Computed values

[r²SCAN+rVV10] GeO₅Sc₂ (C2/c): energy of formation = -3.12 eV per atom
[r2SCAN] Y2AlGe2Si (Pnma): energy of formation = -0.67 eV per atom
[r2SCAN] AgBHg₂S₄ (Pmn2₁): energy of formation = -0.28 eV per atom
[HSE06] BiCaO₅Ta (Pbca): energy of formation = -2.50 eV per atom
[vdW-DF-cx] Bi3Te2S (P-3m1): energy of formation = -0.24 eV per atom
[r2SCAN] Al₇Ni₃ (Im3̄m): energy of formation = -0.45 eV per atom
[r2SCAN] AgO₈V₃ (P2₁/m): energy of formation = -2.23 eV per atom
[HSE06] Nb₄O₁₅Sr₅ (P3̄m1): energy of formation = -3.01 eV per atom